HSE06 ΔSCF on r2SCAN+rVV10 geometries run on clean (100) surface of germanium with p(2×2) ordering of buckled dimers, Si atom (in SiH3; bonded to 3 H, and to Ge of the surface; one of 2 alike) of reacted Si2H6 (split into 2 × SiH3 (on Ge)), 0.78 nm⁻² coverage (remark: its lab check passed, but had no case like this; other products may be lower) finished: Si 2p3/2 BE (vs. E_vac of the adsorbate-free surface, one-point calibration to experiment) = 104.72 eV
r2SCAN+rVV10 run on B₂H₆ adsorption complex on OH-covered amorphous InGaZnO₄, with 6.9 OH groups/nm², associative (non-dissociative) adsorption at 0.86 nm⁻² (remark: one small patch, and a learned potential made the glass; the surface is metastable, as it has a lower form; at best metastable, as a reacted form is lower in r2SCAN+rVV10) finished: closest-contact distance between adsorbate B and surface H atoms not bonded to each other = 2.36 Å, largest Δd(B-H) on adsorption = 0.005 Å
r2SCAN-D4//ωB97X-D3(BJ) run on cleavage of the SbBr₂–H bond in gas-phase SbHBr₂ (remark: not checked against measurements) finished: bond dissociation energy at 0 K = 2.48 eV
r2SCAN-D4//ωB97X-D3(BJ) run on Br⁻ formation from gaseous SbFBr₂ by electron-induced ion-pair dissociation, leaving SbFBr⁺ (remark: not checked against measurements) finished: 0 K thermochemical limit for the reaction = 7.98 eV